Simulation summary

Within PBEsol on r2SCAN geometries, Nb on Pd's site in amorphous Pd80Si20 (mean over sites) (remark: not checked against measurements; a learned potential made the glass; other atoms move most in some hops; some hops end in hardly any well; sites were chosen for an easy hop of the host's atom) is found to have a migration barrier into a neighboring Pd vacancy of 0.40 eV.